DFT results

monoclinic Cs₄AgAuSb₂ (C2/m) / r2SCAN meta-GGA / r2SCAN band gap before spin-orbit correction 1.32 eV
rhombohedral ordered Ba₀.₅Sr₀.₅SeO₄ (R3̄) / r2SCAN meta-GGA / r2SCAN band gap before spin-orbit correction 4.79 eV
monoclinic C₁₁H₁₄ClNOS (P2₁) / r2SCAN meta-GGA / r2SCAN band gap before spin-orbit correction 2.68 eV
glaserite-type K₃ScV₂O₈ / r2SCAN meta-GGA / r2SCAN band gap before spin-orbit correction 3.52 eV
CsH2PO3 (P21/c) / r2SCAN meta-GGA / r2SCAN band gap before spin-orbit correction 6.89 eV
monoclinic LiSr₂YTe₄ (P2/m) / r2SCAN meta-GGA / r2SCAN band gap before spin-orbit correction 1.20 eV
rhombohedral C₁₆H₁₃N₃O₃ (R3) / r2SCAN meta-GGA / r2SCAN band gap before spin-orbit correction 3.03 eV
Y3WO6(BO3) (P63) / r2SCAN meta-GGA / r2SCAN band gap before spin-orbit correction 3.82 eV